- amorphous SiO2 with 4.1 F per nm², N atom (bonded to 2 C and Hf, and to Si of the surface) of intact adsorbed HfCp(NMe2)3, coverage 0.69 per nm²: HSE06 ΔSCF on r2SCAN+rVV10 geometries (remark: not checked against measurements; one small patch, and a learned potential made the glass; the surface is metastable, as it has a lower form) N 1s CLS referenced to N bonded to 2 C and Hf in free CpHf(NMe2)3, average of 3 like atoms 2.21 eV